- Rh3Pt3B2 (Cmcm), B 1s core level, reference: ZrB2, in space group 191: DFT-r2SCAN binding energy relative to the Fermi level 188.49 eV, core-level ΔEb 0.59 eV, initial-state contribution to the core-level shift 0.80 eV, screening contribution to ΔEB -0.21 eV
- tantalum tetratelluride (TaTe4) (P4/mcc), Ta 4f7/2 core level: DFT-HSE06 binding energy relative to the Fermi level 23.33 eV
- monoclinic niobium ditelluride, Te 3d core level, reference: NiTe2, in space group 164: DFT-r2SCAN binding energy relative to the Fermi level 572.24 eV, core-level ΔEb -0.38 eV, initial-state contribution to the core-level shift -0.75 eV, screening contribution to ΔEB 0.37 eV
- YCuSi (P63/mmc), Y 3d5/2 core level: DFT-HSE06 binding energy relative to the Fermi level 155.18 eV
- WCo3 (P-6m2), W 4f core level, reference: tungsten, in space group 229: DFT-r2SCAN binding energy relative to the Fermi level 30.66 eV, core-level ΔEb -0.74 eV, initial-state contribution to the core-level shift -0.61 eV, screening contribution to ΔEB -0.13 eV
- ScMn2C2 (Fddd), Mn 2p core level, reference: ferromagnetic MnP, in space group 62: DFT-r2SCAN binding energy relative to the Fermi level 638.87 eV, core-level ΔEb 0.17 eV, initial-state contribution to the core-level shift 0.10 eV, screening contribution to ΔEB 0.08 eV
- MnFeAl2 (P4/mmm), Mn 2p core level, reference: ferromagnetic MnP, in space group 62: DFT-r2SCAN binding energy relative to the Fermi level 638.46 eV, core-level ΔEb -0.24 eV, initial-state contribution to the core-level shift -0.63 eV, screening contribution to ΔEB 0.39 eV
- ordered TiGe1.5Si0.5 (Pmma), Ti 2p core level, reference: titanium, in space group 194: DFT-r2SCAN binding energy relative to the Fermi level 454.26 eV, core-level ΔEb 0.46 eV, initial-state contribution to the core-level shift 0.44 eV, screening contribution to ΔEB 0.01 eV
- D019 MoRh3 (P63/mmc), Mo 3d core level, reference: molybdenum, in space group 229: DFT-r2SCAN binding energy relative to the Fermi level 228.36 eV, core-level ΔEb 0.46 eV, initial-state contribution to the core-level shift 0.71 eV, screening contribution to ΔEB -0.26 eV
- D03 Fe3Co (Fm-3m), Co 2p core level, reference: CoTe2, in space group 164: DFT-r2SCAN binding energy relative to the Fermi level 778.74 eV, core-level ΔEb 0.68 eV, initial-state contribution to the core-level shift 0.77 eV, screening contribution to ΔEB -0.09 eV
- Ag6Au12Sb (R-3), Ag 3d core level, reference: silver, in space group 225: DFT-r2SCAN binding energy relative to the Fermi level 368.14 eV, core-level ΔEb -0.16 eV, initial-state contribution to the core-level shift -0.25 eV, screening contribution to ΔEB 0.08 eV
- Hf5Al3 (P63/mcm), Al 2p core level, reference: aluminium, in space group 225: DFT-r2SCAN binding energy relative to the Fermi level 70.85 eV, core-level ΔEb -1.85 eV, initial-state contribution to the core-level shift -2.01 eV, screening contribution to ΔEB 0.16 eV
- D022 TaAl3 (I4/mmm), Ta 4f7/2 core level: DFT-HSE06 binding energy relative to the Fermi level 22.22 eV
- Mn2CoSn (Imm2), Mn 2p core level, reference: ferromagnetic MnP, in space group 62: DFT-r2SCAN binding energy relative to the Fermi level 638.76 eV, core-level ΔEb 0.06 eV, initial-state contribution to the core-level shift -0.27 eV, screening contribution to ΔEB 0.33 eV
- antifluorite dirhodium phosphide, P 2p core level, reference: CoP, in space group 62: DFT-r2SCAN binding energy relative to the Fermi level 129.80 eV, core-level ΔEb 0.30 eV, initial-state contribution to the core-level shift 0.00 eV, screening contribution to ΔEB 0.30 eV
- Sr2PtGe3 (Fmmm), Pt 4f core level, reference: platinum, in space group 225: DFT-r2SCAN binding energy relative to the Fermi level 71.53 eV, core-level ΔEb 0.46 eV, initial-state contribution to the core-level shift -0.28 eV, screening contribution to ΔEB 0.73 eV
- fluorite-type AuGa2, Ga 2p3/2 core level: DFT-HSE06 binding energy relative to the Fermi level 1113.91 eV
- ZrSnTe (P4/nmm), Te 3d core level, reference: NiTe2, in space group 164: DFT-r2SCAN binding energy relative to the Fermi level 573.04 eV, core-level ΔEb 0.42 eV, initial-state contribution to the core-level shift -0.11 eV, screening contribution to ΔEB 0.54 eV
- Nb3S4 (P63/m), S 2p3/2 core level: DFT-HSE06 binding energy relative to the Fermi level 161.63 eV
- stannite copper cadmium tin selenide, Cu 2p core level, reference: copper, in space group 225: DFT-r2SCAN binding energy relative to the Fermi level 932.12 eV, core-level ΔEb -0.58 eV, initial-state contribution to the core-level shift -1.32 eV, screening contribution to ΔEB 0.73 eV
- φ-AgIn2 (I4/mcm), In 3d5/2 core level: DFT-HSE06 binding energy relative to the Fermi level 441.39 eV
- Sr2Sc2Si2O (I4/mmm), O 1s core level, reference: IrO2, in space group 136: DFT-r2SCAN binding energy relative to the Fermi level 530.93 eV, core-level ΔEb 0.93 eV, initial-state contribution to the core-level shift 0.27 eV, screening contribution to ΔEB 0.66 eV
- Ti2Pd3 (Cmcm), Pd 3d core level, reference: palladium, in space group 225: DFT-r2SCAN binding energy relative to the Fermi level 336.65 eV, core-level ΔEb 1.57 eV, initial-state contribution to the core-level shift 1.09 eV, screening contribution to ΔEB 0.49 eV
- Ti7MoN8 (Fm-3m), N 1s core level, reference: TiN, in space group 225: DFT-r2SCAN binding energy relative to the Fermi level 397.28 eV, core-level ΔEb 0.11 eV, initial-state contribution to the core-level shift 0.12 eV, screening contribution to ΔEB 0.00 eV
- Fe2Al3Si (Fd-3m), Si 2p core level, reference: silicon, in space group 227: DFT-r2SCAN binding energy relative to the Fermi level 99.20 eV, core-level ΔEb 0.41 eV, initial-state contribution to the core-level shift 0.53 eV, screening contribution to ΔEB -0.12 eV
- C15 CaPd2, Pd 3d5/2 core level: DFT-HSE06 binding energy relative to the Fermi level 333.54 eV
- Au8Al2Sn (C2/m), Sn 3d core level, reference: white tin, in space group 141: DFT-r2SCAN binding energy relative to the Fermi level 485.27 eV, core-level ΔEb 0.37 eV, initial-state contribution to the core-level shift 0.29 eV, screening contribution to ΔEB 0.08 eV
- GdRh2B2C (I4/mmm), Rh 3d core level, reference: rhodium, in space group 225: DFT-r2SCAN binding energy relative to the Fermi level 306.83 eV, core-level ΔEb -0.37 eV, initial-state contribution to the core-level shift -0.77 eV, screening contribution to ΔEB 0.40 eV
- LaIr3P2 (C2/m), Ir 4f core level, reference: iridium, in space group 225: DFT-r2SCAN binding energy relative to the Fermi level 60.49 eV, core-level ΔEb -0.31 eV, initial-state contribution to the core-level shift -0.56 eV, screening contribution to ΔEB 0.25 eV
- Mo2Ga2C (P63/mmc), Mo 3d core level, reference: molybdenum, in space group 229: DFT-r2SCAN binding energy relative to the Fermi level 227.77 eV, core-level ΔEb -0.13 eV, initial-state contribution to the core-level shift 0.09 eV, screening contribution to ΔEB -0.23 eV
- Ti2InN (P63/mmc), N 1s core level, reference: TiN, in space group 225: DFT-r2SCAN binding energy relative to the Fermi level 397.61 eV, core-level ΔEb 0.44 eV, initial-state contribution to the core-level shift 0.35 eV, screening contribution to ΔEB 0.09 eV
- Mn5SiB2 (I4/mcm), B 1s core level, reference: ZrB2, in space group 191: DFT-r2SCAN binding energy relative to the Fermi level 187.53 eV, core-level ΔEb -0.37 eV, initial-state contribution to the core-level shift -0.12 eV, screening contribution to ΔEB -0.25 eV